First-principles data

r²SCAN run on low-density a-InGaZnO4 model with ρ = 5.53 g·cm⁻³, O atom (bonded to 2 In and 1 Ga; 2.23 Å from the defect) at an O vacancy (charge +2; the missing O was bonded to 2 In, 1 Ga and 1 Zn; nearest metals Ga at 2.0 Å, Zn at 2.0 Å, In at 2.2 Å, In at 2.7 Å and In at 2.8 Å) (remark: such values missed their lab check; a learned potential made the glass) finished: C_Q(¹⁷O) = 6.78 MHz, electric-field-gradient (EFG) asymmetry η = 0.16
LAK on r²SCAN geometries run on amorphous multicomponent oxide with In, Ga and Zn cations in a mole ratio of 5:1:6, Ga atom (neighbours O at 1.83, 1.86 and 1.88 Å; H at 1.57 Å; nearest metal In at 3.05 Å; 1.57 Å from the defect) at an O vacancy holding one H (charge -1; as H on metal; the missing O was bonded to 1 In, 1 Ga and 1 Zn; nearest metals In at 1.7 Å, In at 2.0 Å, In at 2.3 Å, Zn at 2.3 Å and Zn at 3.7 Å) (remark: such values missed their lab check; a learned potential made the glass; the structure isn't a minimum in HSE06; metals trap two of the electrons, and in HSE06 such forms are almost never as stable as charge +1) finished: ⁷¹Ga quadrupolar coupling constant C_Q = -17.4 MHz, electric-field-gradient (EFG) asymmetry η = 0.54
detailed balance with unit sticking on optB88-vdW//rev-vdW-DF2 run on HF surface species on a Mo5Si3(110) slab with silicon termination (remark: the same calculation in rev-vdW-DF2 missed its lab check on binding energies) finished: log10 k_des (s⁻¹) at 200 °C = 11.6, log10 k_des (s⁻¹) at 300 °C = 11.9, log10 k_des (s⁻¹) at 400 °C = 12.1
r²SCAN ΔSCF on r²SCAN+rVV10 geometries run on NiAl(110) (clean surface), C atom (bonded to 3 H and N; one of 6 alike) of intact adsorbed HfCp(NMe2)3, surface coverage 1.08 nm⁻² (remark: not checked against measurements) finished: initial-state part of the C 1s shift (relative to C bonded to 3 H and N in gaseous HfCp(NMe2)3, after adding the adsorbate-free surface's work function) = 1.72 eV
HSE06 on r²SCAN geometries run on amorphous multicomponent oxide with In, Ga and Zn cations in a mole ratio of 3:1:1, O atom (bonded to 1 In, 1 Ga and 1 Zn; 3.15 Å from the defect) at an O vacancy holding one H (charge +1; as H on metal; the missing O was bonded to 2 In and 2 Zn; nearest metals Zn at 2.0 Å, In at 2.1 Å, In at 2.4 Å, Zn at 2.6 Å and Zn at 3.1 Å) (remark: such values missed their lab check; a learned potential made the glass) finished: C_Q(¹⁷O) = 4.60 MHz
r²SCAN+rVV10 run on Cu2O(100) with 5.6 bridging OH per 100 Å² (model for the native oxide on copper), tetrakis(dimethylamido)hafnium adsorbed on a full inhibitor layer of aniline (bound by aniline + OH* → C6H6N* + H2O; 4.2 per nm²), less one molecule per cell,, 1.43 nm² of surface per supercell (remark: not checked against measurements) finished: E_ads of the molecule (negative = bound) = -0.92 eV
PBEsol on r²SCAN geometries run on additional Ga atom in organosilicate glass (SiCOH) with a 25% fraction of CH2 bridging groups, q = +2 e, Fermi level in mid-gap, arithmetic mean over the global-minimum sites of the cells (remark: not checked against measurements; the glass is a bond-switching model) finished: E_sol vs. bulk Ga = 5.11 eV, solution energy referenced to the isolated Ga atom = 2.04 eV
HSE06 run on Si vacancy near the SiO2-covered polar faces of 4H-SiC, within the 4H-SiC layer, 3.8 Å from its C-polar (000-1) face adjoining SiO2 at interface 2, site bonded to 4 C (remark: one site in one model; one charge is only metastable; this method missed its lab check) finished: vertical (-3 → -4) level relative to the valence band maximum of 4H-SiC = 3.92 eV, structural relaxation energy after vertical charging, q = -3 to q = -4 = 0.46 eV, vertical (-4 → -3) level relative to the valence band maximum of 4H-SiC = 3.04 eV, structural relaxation energy after vertical charging, q = -4 to q = -3 = 0.42 eV, offset ΔQ of the potential energy minima in the configuration coordinate diagram, -3/-4 = 1.0 amu^½ Å
PBEsol run on β-silicon nitride (space group P6_3/m, No. 176), H in an interstitial position, in the q = +1 charge state finished: distance between H and its nearest N neighbour = 1.11 Å, bond-stretching force constant k between H and its nearest N neighbor = 14.6 eV/Å², 2nd shortest H-N interatomic distance around H = 1.58 Å, H–N stretching force constant for the 2nd nearest N atom = -2.7 eV/Å², H–Si distance to the 3 nearest Si neighbors = 2.22 Å, H–Si bond-stretching stiffness for each of the 3 Si atoms closest to H = 3.2 eV/Å²
harmonic transition-state theory on rev-vdW-DF2 run on C2H4* → CH2CH* + H* on Mo(110) precovered with 8.0 O/nm², slab area 1.12 × 10⁻¹⁴ cm² per cell (remark: this method missed its lab check on clean surfaces' barriers; the layer rearranges into a higher form than its reference, and a lower one may exist) finished: log10 of the rate constant of the forward reaction in s⁻¹ at 200 °C = 6.6, log10 of the rate constant of the forward reaction in s⁻¹ at 300 °C = 7.8, log10 of the rate constant of the forward reaction in s⁻¹ at 400 °C = 8.6, log10 of the reverse reaction rate per site in s⁻¹ at unit coverages and 300 °C = 7.7
HSE06 on r²SCAN+rVV10 geometries run on Ti-site-substituted BaTiO3 in the perovskite structure (5 Zr per 8 f.u.), single SQS, relaxed to zero stress (remark: not checked against measurements) finished: total energy relative to the perovskite end members (0.375 BaTiO3 + 0.625 BaZrO3) = 26.0 meV per formula unit
r²SCAN run on titanium-doped Hf0.5Zr0.5O2 in the polar Pca2_1 phase, Ti on 3.12% of cation sites, no applied stress, one quasirandom Zr16Hf15TiO64 supercell, single-domain homogeneous reversal, Pbcm-mediated, O crossing from one side of the cation planes to the other (remark: the same calculation in r2SCAN+rVV10 missed its lab check; real films switch at far lower fields) finished: intrinsic switching field from the maximum slope of the energy path, forward = 15.7 MV/cm, Ec,int from the path's maximum slope, backward direction = 15.7 MV/cm
r²SCAN+rVV10 run on H2S on the OH/H-terminated Si0.5Ge0.5(100) surface (OH on each dimer's Si, H on its Ge, on alternate sides of the row), non-dissociative adsorption, θ = 0.82 nm⁻² (remark: one random arrangement of the alloy) finished: surface deformation energy = 0.03 eV, adsorbate contribution to the deformation energy = 0.00 eV, interaction energy (E_int) of the distorted fragments, adsorbate and surface = -0.47 eV, nonlocal dispersion contribution to the adsorption energy = -0.12 eV, ΔZPE_ads = 0.06 eV, highest harmonic wavenumber of the adsorbate = 2692 cm⁻¹
LDA run on antipolar orthorhombic (Pbca) ZrO2 with Gd on 6.25% of the cation sites, Ti on 3.12% of the cation sites and compensating vacancies on 1.56% of the O sites, stress-free, one quasi-random Zr29Gd2TiO63 cell (remark: not checked against measurements) finished: pseudocubic short-axis length = 5.016 Å, intermediate pseudocubic lattice parameter = 5.035 Å, largest of the three pseudocubic cell lengths = 5.220 Å
ωB97M-V//r²SCAN+rVV10 run on amorphous SiO2 surface bearing 4.1 OH groups per nm², reaction O-H* + Ru(dmbd)(CO)3 → O-Ru(CO)3(dmbd·H)* (Ru(dmbd)(CO)3 = tricarbonyl(2,3-dimethylbutadiene)ruthenium) at a full inhibitor layer of (dimethylamino)trimethylsilane (bound by SiMe3(NMe2) + H* → SiC3H9* + C2H7N; 2.8 per nm²), 1.45 nm² of surface per supercell (remark: not checked against measurements; one patch of a glass that a learned potential made; the slab has a lower form) finished: final-state energy with products adsorbed, relative to reactants at infinite separation = 1.31 eV
r²SCAN ΔSCF on r²SCAN+rVV10 geometries run on clean (-111) face of ZrO2 in the monoclinic phase, surface Zr atom (bonded to 5 O, and to Cl of the adsorbate; 0.8 Å below the adsorbate-free surface's top heavy atom) beside reacted AlCl3 (split into AlCl2 (on O and Zr) and Cl (on Zr)), surface coverage 0.75 nm⁻² (remark: its lab check passed, but had no case like this; its calibration, in a metal, may not carry over; other products may be lower; less sure for a transition metal in a compound) finished: Zr 3d5/2 BE (vs. E_vac of the adsorbate-free surface, one-point calibration to experiment) = 186.71 eV
r²SCAN run on SnO2 (P42/mnm) with H on 2.08% of the O sites (1.1×10²¹ cm⁻³), periodic array of neutral dopants, at the undoped r2SCAN lattice, no spin-orbit coupling (remark: the same calculation in HSE06 missed its lab check) finished: computed bandgap shift of the undoped host with the same number of added electrons and a uniform compensating background = -0.007 eV, blue shift of the absorption edge of the undoped host at the same electron concentration in jellium = 1.483 eV, optical mass of the pristine host at the same free-electron density with compensating jellium = 0.405 m0, bare plasma frequency ωp of the dopant-free host with equally many electrons in jellium = 1.98 eV
ωB97M-V//r²SCAN+rVV10 run on AlMe3 adsorbed on fluorinated wurtzite ZnO(0001), with 5.6 bridging F per nm², coverage 0.92 per nm², intact (remark: not checked against measurements; the slab has an unscreened polarization field; at best metastable, as a reacted form is lower in r2SCAN+rVV10; a bond of the surface opens) finished: ΔE_ads relative to ½ Al2(CH3)6(g) = -1.41 eV
scalar-relativistic r²SCAN run on an isolated pair of neutral Ru and Rh atoms, lowest electronic state found, classical scattering by the repulsive part of the potential, Rh striking Ru at rest, by laboratory energy (remark: not checked against measurements) finished: Sn at 202 eV = 450 eV Å², Sn at 605 eV = 913 eV Å², Sn at 2018 eV = 1810 eV Å², Sn at 6054 eV = 2970 eV Å²
HSE06+rVV10 on r²SCAN+rVV10 geometries run on Ir/1T-HfSe2 monolayer with one upper-face Se monovacancy (one Ir atom, no substrate), adatom arriving from the upper side, at its relaxed position, 47-atom periodic layer (remark: the spin state depends on the k-mesh) finished: absolute HOMO level on the vacuum scale, atom side = -6.13 eV, E_LUMO vs. vacuum level on the side with the atom = -5.94 eV
PBEsol on rescaled r²SCAN geometries run on HfO2 (space group P21/c), cleavage on the (100) plane, baddeleyite structure, axes a < b < c, β = 100°, cut between atomic planes 0.72 Å apart, with O outermost on both sides (remark: not checked against measurements) finished: ideal work of separation to form two surfaces relaxed with (1×1) periodicity = 3.62 J m-2, unrelaxed work of separation (both surfaces combined) = 4.65 J m-2, ideal cleavage strength (rigid separation, estimated at the opening where the r2SCAN stress peaks) = 39.0 GPa
RPBE on r²SCAN geometries run on Ta-site Rh in amorphous Ni50Ta50, averaged over the different sites (remark: not checked against measurements; a learned potential made the glass; only 2 sites gave a value; sites were chosen for an easy hop of the host's atom) finished: attractive interaction energy with a neighbouring Ta vacancy (negative if repulsive) = -0.35 eV, ΔE‡ for the hop into a neighboring Ta vacancy = 0.57 eV
PBEsol ΔSCF on r²SCAN geometries run on gallium nitride (GaN), P substitutional on N adjacent to a P substitutional on N, charge 0, atom: P with 4 Ga at 2.19 to 2.21 Å, part of the defect (remark: such values missed their lab check, which had only other elements) finished: P 2p core-level shift with respect to P_Ga in the +2 charge state = -5.73 eV
HSE06 on r²SCAN+rVV10 geometries run on 5-layer stack of WSe2 in AbA BcB CbC AcA CbC stacking, stacking sequence read from the bottom up, capital letters denote anions (remark: not checked against measurements) finished: VBM at Γ relative to the vacuum level above = -5.254 eV, layer 1 character of the valence-band maximum (bottom layer = 1) = 6 %, layer 2 character of the valence-band maximum (bottom layer = 1) = 30 %, layer 3 character of the valence-band maximum (bottom layer = 1) = 40 %, layer 4 character of the valence-band maximum (bottom layer = 1) = 21 %, layer 5 character of the valence-band maximum (bottom layer = 1) = 4 %